DFT (PBEsol) gives Ni6CuInAu4 in Pmm2 (remark: doubtful: the cell and its end members may not have kept one structure) a ΔE_mix vs. Pmm2 Ni6CuIn5 and Pmm2 Ni6CuAu5 of -35.34 meV/atom.